Task: estimate the r2SCAN with a full core hole result for an O atom (neighbours Ga at 1.84 Å (which has 4 O), Ga at 1.97 Å (5 O), Zn at 2.03 Å (5 O), In at 2.64 Å (5 O); 2.25 Å from the defect) at an O vacancy (charge +2; the missing O was bonded to 1 In and 2 Ga; nearest metals Ga at 2.0 Å, In at 2.6 Å, Zn at 2.8 Å, Ga at 2.8 Å and Ga at 3.2 Å) in low-density a-InGaZnO4 model with ρ = 5.24 g·cm⁻³ (1 eV broadening, energy scale calibrated to ZnO's measured peak) (remark: such values missed their lab check; a learned potential made the glass; includes a lasting rearrangement of the glass).
Answer: onset of the O K-edge absorption (where the cross-section reaches 0.25 Mb) 532.25 eV, centroid of the O K-edge absorption (over 528 to 548 eV) 538.74 eV, peak energy of the O K-edge absorption (1st of 2 peaks) 534.1 eV and peak energy of the O K-edge absorption (2nd of 2 peaks) 539.9 eV